First-principles data

Crystal & Space group & Method & Result \\
\hline
ZrS2 & Fd-3m & PBEsol & shear modulus (Hill average) 28.53 GPa; Young's modulus (Hill average) 69.82 GPa; elastic constant C11 68.65 GPa; elastic constant C12 28.82 GPa; elastic constant C44 36.30 GPa; Poisson's ratio (Hill average) 0.224 \\
Pd$_2$Ag$_5$ & C2/c & EAM (force field) & shear modulus (Hill average) 35.49 GPa; Young's modulus (Hill average) 96.28 GPa; Poisson's ratio (Hill average) 0.356; longitudinal speed of sound in a polycrystal 3.822 km/s; transverse speed of sound in a polycrystal 1.805 km/s; elastic Debye temperature 238.1 K \\